DFT results

According to GGA-PBEsol, ZnTiGa2 [P4/mmm] has a bulk modulus B0 of 118 GPa.
At the GGA-PBEsol level, GdCoGe3 [I4mm, no. 107] shows a bulk modulus B0 of 110 GPa.